Simulation summary

scheelite-type HfSiO4 [I41/a] / HSE06 hybrid DFT / theoretical minimum direct energy gap: 6.885 eV
tetragonal SrRhGe2Si [I4mm, no. 107] / HSE06 hybrid DFT / DOS within ~0.2 eV of E_F: 0.297 states/eV per atom
orthorhombic Sn2Si2CGe3 [Amm2, no. 38], P = 2 GPa / HSE12 / mean atomic volume: 20.8 Å³/atom
tetragonal ZrMo5C6 [P4/mmm, no. 123] / GGA-PBEsol / incompressibility: 332 GPa
tetragonal Mg2YSi2 [P4/mmm, no. 123], under biaxial strain of -0.8% in the (001) plane / mBEEF / DOS within ~0.2 eV of E_F: 0.287 states/eV per atom / ΔE vs. the undeformed cell: 1.557 meV atom⁻¹ / mean in-plane stress σ_∥ (positive = tensile): -1.463 GPa
tetragonal Al2SiTe [I-42d, no. 122] / r2SCAN meta-GGA (remark: without LO-TO splitting) / ω_max(Γ): 470 1/cm
monoclinic tritin tetroxide [P21/c, no. 14] / HSE12s / theoretical minimum direct energy gap: 2.688 eV
Al5P4Sb [R3m] / r2SCAN meta-GGA / mean atomic volume: 22.1 Å³/atom
orthorhombic NbAu5 [Cmmm, no. 65] / AM05 / theoretical bandgap: 0.00 eV
2H-WS2 [P63/mmc], +2% biaxial strain in the (0001) plane, other dimensions held / DFT-LDA / theoretical bandgap: 0.75 eV [lab value: unstrained WS2 (layer-type, P63/mmc): band gap 1.35 eV]
orthorhombic cadmium stannate [Pbam, no. 55], [001]–[010] shear strain: +2.4% / HSE06 hybrid DFT / theoretical bandgap: 2.10 eV
tetragonal Co4PtAl5 [P4/mmm, no. 123] / GGA-PBEsol / DOS within ~0.2 eV of E_F: 0.350 states/eV per atom
Ba2HgO3 [R-3m] / DSH / theoretical bandgap: 4.63 eV
trigonal SrAg2Se2 [P-3m1, no. 164] / r2SCAN meta-GGA / mean atomic volume: 24.9 Å³/atom
tetragonal CaZnSi [P4/nmm, no. 129] / DFT-LDA / min. optical phonon freq. at Γ (imag. as negative): 114.7 1/cm
trigonal CsTl2I3 [P-3m1, no. 164] / GGA-PBEsol / ΔH_f: -1.05 eV/atom
tetragonal Mn3Co4Ge [I4/mmm, no. 139], under biaxial strain of -0.8% in the (100) plane / HSE06 hybrid DFT / net magnetization: 2.19 Bohr magnetons per atom
orthorhombic Ti2CdN [Cmcm, no. 63] / r2SCAN+rVV10 / DOS within ~0.2 eV of E_F: 0.624 states/eV per atom
monoclinic YAgS2 [P2/m, no. 10] / GGA-PBEsol / ΔH_f: -1.38 eV/atom
hexagonal magnesium cyanamide [P63/mmc, no. 194], [1-100]–[11-20] shear strain: +2.25% / r2SCAN meta-GGA / ΔE vs. the undeformed cell: 0.955 meV atom⁻¹ / τ_shear: 1.250 GPa
Y3Ni2Cu [P4/mmm] / r2SCAN meta-GGA / min. optical phonon freq. at Γ (imag. as negative): 60.82 1/cm
monoclinic Te4Sb3AsBr4 [Cm, no. 8] / DSH / theoretical minimum direct energy gap: 1.237 eV
Na2YAgIBr5 [P1] / GGA-PBEsol (remark: doubtful: the cell and its end members may not have kept one structure) / formation energy referenced to the R3 phases of Na2YAgI6 and Na2YAgBr6: 0.227 meV atom⁻¹
orthorhombic sodium chloride [Cmcm, no. 63] / HSE06@PBE / theoretical minimum direct energy gap: 6.008 eV [lab value: NaCl (NaCl structure, Fm-3m): band gap 8.6 eV]